Computed values

regular Si-Si bond with added Cl near the SiO2/Si(001) interface (model 2), z = 1.9 Å into Si, with z = 0 at interface 1 by HISS (remark: one site in one model; the defect moves or rebonds away from this site; its rebonding leaves an atom further out short of a bond; not checked against measurements) → passivation reaction energy (negative if exothermic) exchanging atoms with Cl2 molecules (Fermi level at mid-gap of Si) -0.39 eV, passivation reaction energy (negative if exothermic) from HCl, releasing 1/2 H2 (Fermi level at mid-gap of Si) 0.62 eV
silicon dangling bond (three carbon neighbors) with added chlorine near the interface between Al2O3 and the (0001) face of 4H-SiC, interface 1 (Al2O3 on the silicon face, (0001), of 4H-SiC), 0.9 Å into the 4H-SiC by HSE06 hybrid DFT (remark: one site in one model; the site was built around H, so may be tight; a lower structure may be missing; the passivant also bonds to other atoms; not checked against measurements) → passivation reaction energy (negative if exothermic) exchanging atoms with Cl2 molecules (Fermi level at mid-gap of 4H-SiC) -2.85 eV, passivation reaction energy (negative if exothermic) from HCl, releasing 1/2 H2 (Fermi level at mid-gap of 4H-SiC) -1.87 eV
an O vacancy with added Cl near the interface of amorphous Al2O3 on amorphous SiO2, 1.2 Å into the amorphous Al2O3 from interface 1 by HISS (remark: one site in one model; a nearby site is lower; a lower state of another sort isn't counted; includes a wider rearrangement of the stack; a lower structure may be missing; not checked against measurements) → passivation reaction energy (negative if exothermic) exchanging atoms with Cl2 molecules (Fermi level at mid-gap of amorphous Al2O3) -1.96 eV, passivation reaction energy (negative if exothermic) from HCl, releasing 1/2 H2 (Fermi level at mid-gap of amorphous Al2O3) -0.94 eV